DFT results

Formula	Symmetry	Theory	Density of states within about 0.2 eV of the Fermi level [states/eV per atom]
V₂WTaC₄	P3m1	AM05	0.822